Simulation summary

compound  symmetry  system  method  remark  result  experiment
Ni3PtGe2Si2  Pm, no. 6  (100) in-plane biaxial strain of +1.5%, no out-of-plane cell relaxation  DFT-PBE  -  average distance from each atom to its closest neighbor 2.380 angstrom; minimum first-shell coordination distance d_min of Pt 2.488 angstrom; maximum distance from Pt to its first-shell neighbors 2.919 angstrom  -
ordered Mg1.5Cd0.5NI  Cmm2, no. 35  +2.4% [010] uniaxial strain, lateral dimensions fixed  DFT-PBEsol  -  average distance from each atom to its closest neighbor 2.283 angstrom; minimum first-shell coordination distance d_min of Mg 2.057 angstrom; maximum distance from Mg to its first-shell neighbors 2.067 angstrom  -
fluorite-type Ga2Pt  Fm-3m, no. 225  -  DFT-PBE  -  average distance from each atom to its closest neighbor 2.602 angstrom; a 6.009 angstrom; average Ga-site bond length (4 nearest neighbors) 2.602 angstrom  a = 5.91 Å (C1 (fluorite or antifluorite type))
rutile ZnF2  -  [001], [100] shear strain component = +2.25%  DFT-PBE  -  average distance from each atom to its closest neighbor 2.058 angstrom; minimum first-shell coordination distance d_min of F 2.058 angstrom; maximum distance from F to its first-shell neighbors 2.082 angstrom  -
PbS  Fm-3m, no. 225  same cell size and shape as PbSe  DFT-PBEsol  -  average distance from each atom to its closest neighbor 3.049 angstrom; average S-site bond length (6 nearest neighbors) 3.049 angstrom  -
Co6PtNi  P-6m2  +2% uniaxial strain along [11-20], other dimensions held  DFT-PBEsol  -  average distance from each atom to its closest neighbor 2.455 angstrom; minimum first-shell coordination distance d_min of Ni 2.496 angstrom; maximum distance from Ni to its first-shell neighbors 2.566 angstrom  -
NiCoSi2  Pmn21, no. 31  same cell size and shape as PtNiSi2  DFT-PBEsol  -  average distance from each atom to its closest neighbor 2.336 angstrom; average Co-site bond length (10 nearest neighbors) 2.571 angstrom  -
ZrSi3O8  P3m1, no. 156  same cell size and shape as TiSi3O8  DFT-PBEsol  -  average distance from each atom to its closest neighbor 1.609 angstrom; average Zr-site bond length (4 nearest neighbors) 1.877 angstrom  -
ordered BaZr0.5Ti0.5O3  Amm2, no. 38  (001) in-plane biaxial strain of +3%, no out-of-plane cell relaxation  DFT-PBEsol  -  average distance from each atom to its closest neighbor 2.134 angstrom; minimum first-shell coordination distance d_min of Ba 2.798 angstrom; maximum distance from Ba to its first-shell neighbors 3.071 angstrom  -
GeSi2N4  Cc, no. 9  (010) in-plane biaxial strain of +1%, no out-of-plane cell relaxation  DFT-PBE  -  average distance from each atom to its closest neighbor 1.779 angstrom; minimum first-shell coordination distance d_min of Ge 1.854 angstrom; maximum distance from Ge to its first-shell neighbors 1.882 angstrom  -
GeSi2O6  C222, no. 21  +3% [010] uniaxial strain, lateral dimensions fixed  DFT-PBE  -  average distance from each atom to its closest neighbor 1.647 angstrom; minimum first-shell coordination distance d_min of Ge 1.756 angstrom; maximum distance from Ge to its first-shell neighbors 1.756 angstrom  -
Ni3GeSi2  P21/m, no. 11  (001) in-plane biaxial strain of +2%, no out-of-plane cell relaxation  DFT-PBEsol  -  average distance from each atom to its closest neighbor 2.366 angstrom; minimum first-shell coordination distance d_min of Ge 2.378 angstrom; maximum distance from Ge to its first-shell neighbors 2.767 angstrom  -
GaCdNi4Mn2  R-3m, no. 166  same cell size and shape as Mn2Ni4InGa  DFT-PBEsol  -  average distance from each atom to its closest neighbor 2.454 angstrom; average Cd-site bond length (14 nearest neighbors) 2.730 angstrom  -
WNbTaC3  P3m1, no. 156  -2.25% [0001] uniaxial strain, lateral dimensions fixed  DFT (r2SCAN)  -  average distance from each atom to its closest neighbor 2.192 angstrom; minimum first-shell coordination distance d_min of W 2.170 angstrom; maximum distance from W to its first-shell neighbors 2.188 angstrom  -
NbTi3O8  P2/m  +1% biaxial strain in the (010) plane, other dimensions held  DFT-PBEsol  -  average distance from each atom to its closest neighbor 1.973 angstrom; minimum first-shell coordination distance d_min of Ti 1.937 angstrom; maximum distance from Ti to its first-shell neighbors 2.038 angstrom  -
WTiO5  I4mm, no. 107  at a pressure of 3 GPa  DFT (LDA)  doubtful  average distance from each atom to its closest neighbor 1.830 angstrom  -